DFT results

Ra2YOsO6 in Fm-3m, Ba substituting for Ra, 1 in 8 by r²SCAN (remark: not the ground state) => total magnetic moment per cell 12 μ_B, maximum local spin moment 1.608 μ_B
ZrGeO4 in C2/c, Cu substituting for Zr, 1 in every 4 substituted by PBEsol (remark: doubtful: it relaxed to a cell whose proportions differ from the given one's by over 8%) => total magnetic moment per cell 2.955 μ_B, maximum local spin moment 0.859 μ_B
ZrTiGe4O12 in C2, neutral Ti interstitial, 36-atom cell by MVS => total magnetic moment per cell 0.000 μ_B, maximum local spin moment 0.870 μ_B
Zn3CdBe3S7 in R3m, neutral missing Be atom (site 1 of 3), simulation box of 42 atoms by PBEsol (remark: doubtful: the moment doesn't fit the electron count, so bands are partly filled on this k-mesh) => total magnetic moment per cell 1.661 μ_B, maximum local spin moment 0.212 μ_B
HgZn4S2Te3 in R3m, neutral S vacancy (site 1 of 2), 40-atom cell by r²SCAN+D4 => total magnetic moment per cell 0.000 μ_B, maximum local spin moment 0.000 μ_B
Bi6MoO12 in R-3, Ge substituting for Bi, 1 in 18 by PBEsol+U => total magnetic moment per cell 1 μ_B, maximum local spin moment 0.890 μ_B
α-MoNiO4, W substituting for Mo (site 1 of 2), 1 in every 4 substituted by optB88-vdW => total magnetic moment per cell 8 μ_B, maximum local spin moment 1.547 μ_B
ZrHf2SiC4 in P3m1, Al substituting for Si, 1 in every 4 substituted by PBEsol (remark: doubtful) => total magnetic moment per cell 0.218 μ_B, maximum local spin moment 0.029 μ_B